r2SCAN meta-GGA run on La4MgSn12 [Im-3m] finished: mean Bader basin volume (La) = 24.2 Å³, mean Bader basin volume (Mg) = 6.6 Å³, mean Bader basin volume (Sn) = 30.4 Å³
r2SCAN meta-GGA run on MgAl2O4 [#160] finished: mean Bader basin volume (Mg) = 4.5 Å³, mean Bader basin volume (Al) = 3.4 Å³, mean Bader basin volume (O) = 13.6 Å³
r2SCAN+rVV10 run on LiCd2AlTe4 [#82] finished: mean Bader basin volume (Li) = 3.9 Å³, mean Bader basin volume (Cd) = 24.4 Å³, mean Bader basin volume (Al) = 8.4 Å³, mean Bader basin volume (Te) = 48.3 Å³
r2SCAN meta-GGA run on Ga4O3(BO3)2 [#12] finished: mean Bader basin volume (Ga) = 7.7 Å³, mean Bader basin volume (B) = 1.8 Å³, mean Bader basin volume (O) = 14.8 Å³